Computed values

According to r2SCAN+rVV10, Br$_6$MgRbRu (#149) has an E_above_hull of 57 meV per atom, a cohesive energy of 3.18 eV per atom and a ρ of 3.92 g/cm3.